| formula | symmetry | case | theory | remark | result |
|---|---|---|---|---|---|
| gaseous IrF3⁺ | - | doublet, cation of: iridium trifluoride | ωB97M-V//ωB97X-D3(BJ) | a ground state's spin is unsure | electronic energy of the quartet relative to the doublet 0.02 eV |
| CH₃CH₂OH* + Cl* → CH₃CH₂O* + HCl* step on the (111) surface of Cu | - | - | harmonic transition-state theory on optB88-vdW//rev-vdW-DF2 | the same calculation in rev-vdW-DF2 missed its lab check on barriers; a lower minimum lies just before the saddle | log10 of the forward rate constant in s⁻¹ (200 °C, per site at unit coverages) 2.7; log10 of the forward rate constant in s⁻¹ (300 °C, per site at unit coverages) 4.5; log10 of the forward rate constant in s⁻¹ (400 °C, per site at unit coverages) 5.7 |
| bond-breaking step that turns adsorbed CH₃NH into adsorbed CH₃N plus hydrogen adatom on Al/Ir-terminated IrAl(110) | - | - | rev-vdW-DF2 | - | N-H distance in the transition state (breaking bond) 1.33 Å; magnitude of the transition state's imaginary frequency (rigid slab) 1297 cm-1; net Bader charge on the adsorbate in the transition state -0.95 e; zero-point correction to the forward barrier -0.22 eV |
| Nb (niobium) | Im3̄m | Ta replacing Nb at the peak of the γ-surface path for a 1/2[11̄1] displacement on (110) | r2SCAN | not checked against measurements | segregation energy (on the site nearest the fault plane, negative if bound) 0.025 eV; segregation energy (on the lowest site near the fault, negative if bound) -0.005 eV; change in the fault energy per 1% of sites (estimated for a dilute random solution) 0.8 mJ/m² |
| a-InGaZnO (In:Ga:Zn = 2:1:1) | - | In atom (bonded to 5 O; 3.90 Å from the defect) at an O vacancy holding one H (charge -1; as H on metal; the missing O was bonded to 1 In and 2 Ga; nearest metals Ga at 1.8 Å, In at 2.1 Å, Ga at 2.7 Å, In at 3.2 Å and Zn at 3.3 Å) | r2SCAN | not checked against measurements; a learned potential made the glass; it may ionize in a larger cell; metals trap two of the electrons, and in HSE06 such forms are almost never as stable as charge +1; includes a lasting rearrangement of the glass; without the cell's charged background, about 0.2 eV higher per unit of positive charge; with the core hole its sign may differ | initial-state In 1s binding-energy shift (relative to its element's mean in the defect-free film) -0.21 eV; initial-state In 1s binding-energy shift (relative to the same atom without the defect) 0.03 eV |
| Sc/F co-doped SrTiO₃ perovskite (1 Sc replacing Ti and 1 F replacing O per 8 f.u.) | - | lowest arrangement found, stress-free, space group Cm, pseudocubic axes a ≤ b ≤ c | LDA | not checked against measurements | lattice constant a 3.873 Å; lattice constant b 3.875 Å; lattice constant c 3.875 Å; volume per formula unit 58.16 Å³; mean bond angle at the anions that join octahedra 168.0 degrees; largest deviation of a cell angle from 90° 0.2 degrees |
| sixth transition state in the aqueous cleavage of the Si-N bond of Si(NH2)2F-NHSiH3 (a cluster model of silicon nitride) by acid hydrolysis with H3O⁺ | - | 3 further explicit waters, etchant at 1 mol/L, associative path; at this point: Si-N breaks | B3LYP-D4/C-PCM | - | Si-N distance (bond to the leaving group) 2.877 Å; magnitude of the imaginary frequency 54 cm-1 |
| beta-silicon nitride | P6₃/m | (V_N–V_Si) defect complex, on the N site with 3 Si neighbours at a mean 1.73 Å, net spin 3 μB at charge +2 and 2 μB at charge +1 | HSE06 | the same atoms are lower as another defect; the spin is unsure; a real capture probably passes through an excited state; such barriers missed their lab check, and real ones can be far lower | classical capture barrier from the configuration-coordinate curves (hole capture at charge +1) 0.05 eV; Marcus capture barrier (hole capture at charge +1) 0.04 eV |
| GaHf₅Sn₃ | P6₃/mcm | r2SCAN structure | LAK | - | mean Fermi velocity 4.29 ×10⁵ m/s |
| MgF₂ (110) | - | reaction Mg* + 2 F* + HCl(g) → Mg vacancy + MgFCl(g) + HF(g) at a top Mg atom (originally bonded to 5 F), 1.58 nm² cell | RPBE//r2SCAN+rVV10 | r2SCAN+rVV10 missed its lab check on which materials etch | overall reaction energy per atom removed 4.19 eV |
| Ta(HCl)(NH)Cl₂ adsorbed on the nitrogen-terminated (101̄1) face of epsilon-phase TaN | - | - | optB88-vdW//rev-vdW-DF2 | the same calculation in rev-vdW-DF2 missed its lab check; some starts fell apart, so it may be short-lived | formation energy (against Ta(s), HCl(g), NH3(g) and H2(g)) -6.27 eV |
| ZrO₂(1̄11) (monoclinic, fluorinated surface, 18.0 F/nm²) | - | reaction Zr* + 4 F* + 4 SiH4(g) → Zr vacancy + ZrH4(g) + 4 SiH3F(g) at a top Zr atom (originally bonded to already come out onto the surface, 6.4 Å from its site, and has 6 F), in a rebuilt form of the surface, 1.33 nm² cell | ωB97M-V//r2SCAN+rVV10 | r2SCAN+rVV10 missed its lab check on which materials etch; the surface has many rebuilt forms, and lower ones may exist; the surface is metastable, as it has a lower form | overall reaction energy per atom removed 7.30 eV |